When In$_4$AlSb$_5$ (I-4m2, tetragonal) is calculated with PET-OMAD-S (machine-learned potential), the heat of formation is -0.08 eV/atom.